DFT results

orthorhombic BaSr2CaS4 [Cmmm]; CAM-B3LYP; alloy formation enthalpy from the Cmmm parent compounds BaSr3S4 and BaCa3S4 -4.618 meV/atom